DFT results

Calculations on orthorhombic platinum titanium oxide PtTiO₄ (Cmmm, No. 65) (temperature: 300, grain: 20) with Boltzmann equation in PET-MAD, on a structure that the potential relaxed and DFT didn't yield a coherence (tunnelling) conductivity normalised to total κL at 300 K (BTE, MLIP force constants) of 2 %, a 4-phonon scattering normalised by total scattering for heat-transporting modes at 300 K (phonon Boltzmann equation, MLFF) of 6 %, a phonon mean free path at which the normalized cumulative κL reaches 0.5 (BTE with an MLFF, T = 300 K) of 57.6 nm and an average lattice thermal conductivity at 300 K for a grain size of 20 nm (BTE, machine-learning potential) of 8.74 W/(m·K).
Calculations on rhombohedral CdInSbTe (R3m, No. 160) with r2SCAN+rVV10 yield a total magnetic moment per atom of 0.00 μB/atom.
Calculations on monoclinic Ga₂GeO₅ (C2/m, No. 12) (compare: mixture) with LDA yield a LDA-calculated energy gap of 2.88 eV.
With Boltzmann equation in PET-MAD (on a structure that the potential relaxed and DFT didn't), we obtain for rhombohedral calcium mercury oxide Ca₂HgO₃ (R3̄m, No. 166) (temperature: 300) a phonon mean free path at which the normalized cumulative κL reaches 0.5 (BTE with an MLFF, T = 300 K) of 32.1 nm.
With r2SCAN, we obtain for monoclinic KYGeS₄ (P2₁, No. 4) a total magnetic moment per atom of 0.00 μB/atom.
With r2SCAN+rVV10 with independent particles and HSE06's gap, where absorption reaches 1 per μm, we obtain for monoclinic tantalum niobium chloride TaNbCl₈ (C2, No. 5) (remark: 0.54 eV above the gap) a photon energy at which the absorption coefficient reaches 1 μm⁻¹ of 2.62 eV.
With r2SCAN, we obtain for monoclinic cadmium cobalt oxide Cd₃Co₂O₆ (C2/m, No. 12) an average volume per atom of 12.0 Å^3/atom.
Calculations on Li2Al3Si (P-4m2) with r2SCAN yield a density of 1.84 g cm⁻³, an atomisation energy per atom of 3.18 eV atom⁻¹ and a density of states at the Fermi energy of 0.204 per eV per atom.
With at 0 K, r2SCAN+rVV10, we obtain for Cs2MgGeSe4 (I-42m) a max. clamped EO coefficient rij of 3.09 pm/V, a maximum n³r (clamped) of 29.7 pm/V and a maximum clamped electro-optic figure of merit n³r/ε (ε along the field) of 4.28 pm/V.
With r2SCAN, we obtain for tetragonal ZrTl intermetallic (P4/mmm, No. 123) a 300 K resistivity of 8-nm-wide square nanowires calculated with the r²SCAN functional of 18.4 μΩ·cm.
With r2SCAN+D4, we obtain for hexagonal NeP₂ (P6₃/mmc, No. 194) a total magnetic moment per atom of 0.00 μB/atom.
With PBEsol, for the best-conducting or the mean polarisation, we obtain for NaSrHg2 (Fm-3m) (wavelength: 800, thickness: 10) (remark: above a zero of ε1 at 2.72 eV that is too damped to count) a first plasmon energy Ep (best-conducting or mean polarisation) of 6.36 eV.
With r2SCAN, we obtain for tetragonal Na₃BaMgSn intermetallic (P4/nmm, No. 129) a formation energy per atom of -0.28 eV atom⁻¹.
With HSE06, we obtain for tetragonal lead oxide PbO (P4/nmm, No. 129) a high-frequency relative permittivity of 4.89, a lowest zone-center optical phonon frequency of 81 cm⁻¹ and a highest Γ-point phonon frequency including LO–TO splitting of 500 cm⁻¹.
With PBEsol, we obtain for cubic scandium tin carbide Sc₃SnC (Pm3̄m, No. 221) a minimum eigenvalue of the electron-phonon resistivity tensor ρe-ph at 300 K of 23.15 μΩ·cm, a resistivity anisotropy ρ_max/ρ_min of 1.00, an electron-phonon resistivity at 77 K in the Ziman approximation of 2.05 μΩ·cm, a phonon-limited (1/ρ)(dρ/dT) at T = 300 K of 0.41 % per K, an electron mean free time in the Drude model at 300 K of 23.5 fs and a PBEsol plasma energy of 3.00 eV.
With r2SCAN, we obtain for tetragonal NaInBi₂ intermetallic (P4/mmm, No. 123) a total magnetic moment per atom of 0.00 μB/atom.
With r2SCAN+rVV10, we obtain for Li2AlTeI3 (Cm) a total magnetic moment per atom of 0.00 μB/atom.
With r2SCAN+rVV10, we obtain for tetragonal tantalum telluride TaTe₄ (P4/mcc, No. 124) a net transport spin polarization along the majority-spin direction of 0.0 %, a √⟨v_F²⟩ of 4.83 10⁵ m/s, a lowest plasma frequency ωp along any direction of 2.01 eV, a ρ × λ of 41.7 10⁻¹⁶ Ω m², a ρλ along the best axis of 22.9 10⁻¹⁶ Ω m² and a product of bulk resistivity and mean free path along the least favourable axis of 70.7 10⁻¹⁶ Ω m².
With r2SCAN, averaged at 300 K, we obtain for Sr2PbO4-type Cd₂SnO₄ a mean hole effective mass mh* of 2.91 m₀.
With r2SCAN, we obtain for Be(N3)Cl (P2/c) a total magnetic moment per atom of 0.00 μB/atom.
With r2SCAN, we obtain for monoclinic cesium thallium chloride CsTlCl₂ (Pm, No. 6) a CBM effective mass of 0.58 m₀.
Calculations on cubic Hf(CN₂)₂ (Pn3̄m, No. 224) with r2SCAN+rVV10 yield an average volume per atom of 29.3 Å^3/atom.
Calculations on monoclinic ZnTeO₄ (P2/c, No. 13) with HSE06 yield a total magnetic moment per atom of 0.00 μB/atom.
Calculations on tetragonal cesium iridium arsenide CsIrAs (P4/nmm, No. 129) with phonons alone in r2SCAN, at 300 K yield an electron MFP at 300 K from r²SCAN of 10.2 nm.